Simulation summary

TS of the silylation TiBr4(g) + SiH4(g) → Ti(SiH3)Br3(g) + HBr(g), singlet path | ωB97X-D3(BJ) | r(H–Br) for the bond being formed: 1.51 angstrom | Mayer bond order of the forming H-Br bond: 0.67
amorphous Ga-Zn oxide (Ga:Zn = 1:5), O atom (neighbours Ga at 1.85 Å (which has 4 O), Zn at 1.88 Å (4 O), Zn at 1.91 Å (4 O)), defect-free, quenched sample 2 | LAK ΔSCF on r²SCAN geometries (remark: not checked against measurements; a learned potential made the glass) | O 1s XPS binding energy shift vs. the mean over O atoms in the defect-free film: -0.03 eV
a-InGaZnO (In:Ga:Zn = 2:1:2), Zn atom (bonded to 4 O at 1.97 to 2.03 Å), defect-free, quenched sample 2 | LAK on r²SCAN geometries (remark: such values missed their lab check; a learned potential made the glass) | QCC C_Q for Zn-67: 13.1 MHz
BCl3 adsorbed on bare β-Ga2O3(010), coverage 0.73 per nm², reacted: split into BCl2 (on Ga and O) and Cl (on Ga), 1 B-Cl bond opened | HSE06-D3//r²SCAN+rVV10 (remark: not checked against measurements; the surface is metastable, as it has a lower form; other products may be lower) | adsorption energy of the reacted state relative to the gas-phase molecule (negative if exothermic): -4.25 eV
CN adsorbed on Ru(0001) precovered with 5.9 N per nm², 1.02 nm² cell | rev-vdW-DF2 (remark: this method missed its lab check on clean surfaces) | ΔEf (vs. CH4(g), NH3(g), H2(g)): 2.34 eV | ΔE_ads relative to the clean surface (positive = weaker adsorption): 0.66 eV
borophosphosilicate glass (Si28B6P4O75, B:P:Si = 3:2:14), reaction P=O + NH3 → P(NH2)-OH of one molecule with one P=O bond, at one 1.45 Å bond picked as typical, with the attacked P bonded to O at 1.45, O at 1.56, O at 1.57 and O at 1.58 Å, and the double bond's O to 1 P | PBE0-D3(BJ) on r²SCAN+rVV10 geometries (remark: the same calculation in r2SCAN+rVV10 missed its lab check on reaction energies; the glass is a bond-switching model) | reaction energy ΔE referenced to the isolated molecule and the bare glass, negative if favorable: 0.55 eV
HfSiO4 in non-crystalline form, one He atom, at one cell's bottleneck, in a ring of 2 Hf, 3 Si and 5 O atoms, centred 2.28 Å from the nearest atom of the undisturbed glass, closest contact He to O 2.39 Å | r²SCAN on r²SCAN+rVV10 geometries (remark: not checked against measurements; a learned potential made the glass) | permeation barrier (highest point on the lowest-barrier path through the glass, relative to the free gas): 0.29 eV | diffusion activation energy ED (maximum along the most favourable pathway through the glass, measured from the most stable site): 0.29 eV
the gas-phase dissociation GaMe2(CF3)⁻ → GaMe2⁻ + CF3 | ωB97M-V//ωB97X-D3(BJ) (remark: not checked against measurements) | D(0 K): 2.95 eV
the aqueous equilibrium [Ga(H2O)6]³⁺ + C2H2N3⁻ ⇌ [Ga(C2H3N3)(OH)(H2O)4]²⁺ + H2O, ligand, in any protonation state: 1,2,3-triazole | r²SCAN-D4/SMD//B3LYP-D4 with no outer waters (remark: the same calculation in ωB97M-V/SMD missed its lab check; the method's mean absolute error on like measurements is 8.8 log units) | log K for binding at 25 °C: 18.5
Al(SiCl3)Cl2⁻(g) → AlCl2⁻(g) + SiCl3(g) | ωB97M-V//ωB97X-D3(BJ) (remark: not checked against measurements) | D(0 K): 2.39 eV
missing O atom near the interface of Al2O3 with 4H-SiC(0001), 5.4 Å into the amorphous Al2O3 from interface 1, the Si face, (0001), of 4H-SiC against Al2O3, at a site bonded to 3 Al | HSE (remark: one site in one model) | net spin magnetic moment in charge state +1: 1 μ_B | closest Al–Al distance across the vacancy at charge +1: 2.94 angstrom | largest Hirshfeld atomic magnetic moment, on Al, in charge state +1: 0.31 μ_B
amorphous In-Ga-Zn oxide (In:Ga:Zn = 2:1:1), In atom (bonded to 6 O; 2.61 Å from the defect) at interstitial H (charge -1; as a hydroxyl; nearest metals In at 2.6 Å, In at 2.6 Å, Ga at 2.6 Å, In at 3.0 Å and In at 3.1 Å) | HSE06 on r²SCAN geometries (remark: such values missed their lab check, which had only other elements; a learned potential made the glass; it may ionize in a larger cell; metals trap two of the electrons, and in HSE06 such forms are almost never as stable as charge +1; includes a lasting rearrangement of the glass) | quadrupole coupling constant C_Q of ¹¹⁵In: 205 MHz
bare TiN(100), reaction MoOCl4 → MoOCl3* + Cl* at a full inhibitor layer of ethanol (bound by EtOH → C2H5O* + ½ H2; 6.7 per nm²), 1.78 nm² cell, gas at 10 Pa | transition-state theory on r²SCAN+rVV10 (remark: not checked against measurements; a product has no bond to the surface, and might desorb; each molecule is taken to wait as the bound ion; with estimated vibrations) | common logarithm of the rate coefficient for the reverse process (per second) at 400 °C: 8.3
interstitial H in amorphous In-Ga oxide (In:Ga = 1:5) | HISS (remark: a learned potential made the glass; not checked against measurements; some of its traps are shallow in r2SCAN, and may ionise in a larger cell) | standard deviation across sites of the energy of a hydroxyl next to two trapped electrons relative to the hydride in charge state -1: 0.36 eV
an adatom of Y on free-standing monolayer 2H-MoS2 | rev-vdW-DF2 (remark: the same atoms are lower as another defect; not checked against measurements) | binding energy of the free neutral atom to the sheet (positive if bound): 2.57 eV
am-InGaZnO4, O atom (bonded to 2 In and 1 Ga; to 3 In and 1 Ga without the defect; 3.59 Å from the defect) at interstitial H (charge -1; as a hydroxyl; nearest metals Ga at 2.5 Å, Ga at 2.7 Å, In at 2.7 Å, Zn at 2.7 Å and Ga at 2.8 Å) | r²SCAN (remark: such values missed their lab check; a learned potential made the glass; it may ionize in a larger cell; metals trap two of the electrons, and in HSE06 such forms are almost never as stable as charge +1; includes a lasting rearrangement of the glass) | ¹⁷O C_Q: 4.96 MHz | quadrupolar asymmetry: 0.57
WF6/rutile SnO2(110), hydroxylated (terminal OH: 4.7 nm⁻², bridging OH: 4.7 nm⁻²), coverage 0.78 per nm², intact | r²SCAN+rVV10 | adsorbate net charge from Bader analysis: -0.25 e | vacuum level shift upon adsorption: 0.82 eV
gas-phase reaction RhI3 → RhI2 + I | a collision-limit estimate on ωB97M(2)//PBE0-D3(BJ) with Lindemann falloff (remark: not checked against measurements; a ground state's spin is unsure; the products need a change of spin) | log10 of an upper bound on the rate constant in s⁻¹ at 300 °C, in 100 Pa of N2: -5.2
gallium phosphide GaP, V_Ga-V_P pair, in its lowest form at each charge | r²SCAN (remark: not checked against measurements) | ΔV_rel (q = +1, EF = EV): 3.7 Å3 | V_rel (q = +1, EF = CBM): 0.6 Å3 | (dE_f/dε_∥)_min over orientations, (001) biaxial strain, tension positive, q = +1, EF = E_VBM: -61 meV/% | largest (most positive) strain derivative of the formation energy among defect orientations, (001) biaxial tension, charge state +1, Fermi level at the valence band maximum: -4 meV/% | lowest slope of formation energy vs. tensile strain among defect orientations, uniaxial stress along [110], charge +1, Fermi level at the valence band maximum: -55 meV/% | upper limit over orientations of the formation energy vs. tensile strain slope, uniaxial stress along [110], charge +1, Fermi energy at the valence band edge: 6 meV/%
antipolar orthorhombic (Pbca) ZrO2 with Ge on 6.25% of the cation sites, with the dopants filling adjacent cation planes in turn, normal to the polar phase's b axis, stress-free, Zr30Ge2O64 cell | DFT-LDA (remark: not checked against measurements) | short lattice constant of the pseudocubic cell: 4.980 angstrom | intermediate edge length of the pseudocubic cell: 5.013 angstrom | longest pseudocubic lattice parameter: 5.184 angstrom
B20 CoSi in P213, cubic | RPBE//rev-vdW-DF2 (remark: not checked against measurements) | temperature-dependent free energy of formation evaluated at 200 °C in the harmonic approximation: -0.541 eV per atom | temperature-dependent free energy of formation evaluated at 300 °C in the harmonic approximation: -0.539 eV per atom | temperature-dependent free energy of formation evaluated at 400 °C in the harmonic approximation: -0.537 eV per atom
amorphous SiN:H network in which H makes up 20% of the atoms (Si44N62H26 cell), one CO molecule, at one cell's lowest site, centred 2.99 Å from the nearest atom of the undisturbed glass, closest contact C to H 2.55 Å, at rest | r²SCAN+rVV10 (remark: the glass is a bond-switching model; for the intact gas, which may also react with the glass) | QTAIM charge of the molecule: -0.01 e | molecular bond distance d_mol: 1.136 angstrom | Δr_max of the host atoms: 0.05 angstrom | glass-network distortion energy ΔE_dist: 0.00 eV
an isolated pair of neutral Si and Lu atoms, lowest electronic state found, spin-unrestricted | scalar-relativistic LDA (remark: unlike r2SCAN's) | net number of unpaired electrons at 0.6 Å: 1 | net number of unpaired electrons at 0.7 Å: 1
the first transition state in the aqueous cleavage of the Si-O bond of Si(CH3)(OH)2-OSiH3 (a cluster model of a low-k organosilicate) by HO2⁻ (keeping its O-O bond), 3 further explicit waters, etchant at 1 mol/L, associative path; at this point: Si-O forms | ωB97M-V/SMD//B3LYP-D4 | Si-O Wiberg bond order (bond to the leaving group): 0.62 | intrinsic atomic orbital (IAO) charge on the Si center: 1.79 e | charge of the departing O atom in the intrinsic atomic orbital basis: -1.04 e | Wiberg index for the partially formed Si-O bond: 0.20
chlorinated (0001) surface of α-Al2O3 bearing 5.1 terminal chlorine atoms and 5.1 bridging OH groups per square nanometer, etch step *AlCl + *OH + HF(g) + HF(g) → *AlCl-F + HF(g) + H2O(g) (HF turning OH into H2O, with a second HF as the proton's relay), 1.37 nm² cell | r²SCAN+rVV10 | Al-F distance at the transition state (a bond that the reaction forms): 1.85 Å | F-H distance at the transition state (a bond that the reaction forms): 1.11 Å | O-H distance at the transition state (a bond that the reaction forms): 1.13 Å | F-H distance at the transition state (a bond that the reaction breaks, shorter of two): 1.18 Å | F-H distance at the transition state (a bond that the reaction breaks, longer of two): 1.23 Å | O-Al distance at the transition state (a bond that the reaction breaks, shortest of 3): 1.93 Å
interstitial O at the coincidence interface of tetragonal MoSi2(110) with TiN(001), one solute atom per 1.06 nm², matched at 6:12 surface cells, rotated by 1.7°, TiN strained by 2.7% and -3.8% | r²SCAN (remark: this method missed its lab check; an idealized interface, with no sites tried inside the TiN) | effect of solute on work of separation, per solute atom, Rice-Wang (positive = cohesion-enhancing, negative = embrittling), TiN-side fracture surface carrying the solute: -0.86 eV | ΔW_sep (solute on the TiN fracture surface): -0.13 J m-2
non-crystalline HfO2 with 6.7 surface OH groups per square nanometer, benzoic acid adsorbed, 1.19 nm² cell | ωB97M-V//r²SCAN+rVV10 (remark: not checked against measurements; one patch of a glass that a learned potential made) | molecular E_ads, negative for exothermic adsorption: -1.80 eV
calcium nickel silicide CaNi2Si in P63/mmc, hexagonal | r²SCAN (remark: not checked against measurements) | λe-ph: 0.338 | transport electron-phonon coupling constant λtr along a: 0.344 | transport electron-phonon coupling constant λtr along c: 0.314 | logarithmic average phonon frequency ω_log: 19.6 meV
PH3 adsorbed on Mo(110), with half a layer of O in threefold hollows (2×1), coverage 0.89 per nm², intact | r²SCAN+rVV10 (remark: not checked against measurements) | adsorption energy, negative when adsorption is favourable: -1.16 eV
InAs(110) clean surface, reaction SiMe3(NMe2) → SiMe3* + NMe2* (dissociative adsorption), 1.57 nm² cell | RPBE//r²SCAN+rVV10 (remark: r2SCAN+rVV10 missed its lab check on barriers) | energy barrier measured from the adsorbed state: 1.60 eV | apparent activation energy (TS relative to the separated reactants): 1.91 eV | activation energy for the back reaction: 0.91 eV | overall energy barrier (largest rise from any state to a later one): 1.91 eV
an extra Ca atom in hydrogenated amorphous carbon (a-C:H) with 36% H, charge +1, Fermi level at mid-gap, mean over cells' lowest sites | r²SCAN+rVV10 on r²SCAN geometries (remark: not checked against measurements; the glass is a bond-switching model; the glass settled further in some cells; charge or spin leaves the guest in some cells) | solution energy with bulk calcium as the reference state: 0.13 eV | E_sol (ref. free Ca atom): -2.11 eV
chlorine adatom on AlN(10-10) functionalized with one OH group at each top-layer aluminum and one hydrogen atom at each top-layer nitrogen, coverage 1.08 per nm² | ωB97M-V//r²SCAN+rVV10 (remark: not checked against measurements; the surface is metastable, as it has a lower form) | adsorption energy, negative when adsorption is favourable: -0.52 eV | adsorption energy per half Cl2 molecule consumed, free Cl2 as reference: 0.73 eV